{"formula": "TeClF5", "sg": "P-1", "xc": "r2SCAN+D4", "formation energy [eV/atom]": -1.93}